* nickel(II) metavanadate [C2/c]: r²SCAN+U swelling on filling with Li -2.1 %, mean voltage on filling with Li 2.83 V, mean binding energy of Li in the voids 2.83 eV per atom, energy above rivals once filled with Li 51 meV per atom, mean voltage of filling it with Li 2.83 V
* LuFeF6 [Fm-3m]: r²SCAN+U swelling on filling with Li -12.0 %, mean voltage on filling with Li 3.14 V, mean binding energy of Li in the voids 3.14 eV per atom, Li atoms taken up per formula unit 1, energy above rivals once filled with Li 87 meV per atom